Simulation summary

| formula | space group | case | method | remark | result |
|---|---|---|---|---|---|
| rhombohedral InSbNi₂O₆ | R3 | (0001) biaxial strain, ε = +2% | HSEsol | - | computed E_gap 2.41 eV |
| Ge2BiSb3Te8 | Cm | - | revTPSS | doubtful: the gap is so narrow that the bands may be crossed or inverted | computed minimum direct energy gap 0.257 eV |
| monoclinic Ir₄CdAlB₄ | C2/m | - | PET-MAD-S 1.6 (machine-learned potential) | - | bulk modulus K 191 GPa |
| monoclinic AgVS₂ | C2/m | - | PBEsol | - | computed E_gap 0.00 eV |
| tetragonal ordered GeS₀.₅Se₀.₂₅Te₀.₂₅ | I4̄m2 | 8 GPa | PBE | - | mean atomic volume 20.3 Å3/atom |
| Ag4Br3Cl | Pm-3m | on the lattice of Na4Br3Cl | HSEsol | - | computed minimum direct energy gap 3.433 eV |
| cubic SrTiO3 | Pm-3m | +2.4% uniaxial strain along [111], other dimensions held | PBEsol | - | strain energy E_s 6.506 meV atom⁻¹; uniaxial stress (tension positive) 7.582 GPa |
| GaPNSb | P3m1 | - | SevenNet-0 (machine-learned potential) | doubtful: it relaxed to a cell whose proportions differ from the given one's by over 8% | C44 6.31 GPa; polycrystalline Poisson's ratio ν (Hill average) 0.380; longitudinal wave velocity of the polycrystalline aggregate 3.385 km/s; isotropic aggregate V_S 1.492 km/s; elastic-constant Debye temperature T_D 185.4 K |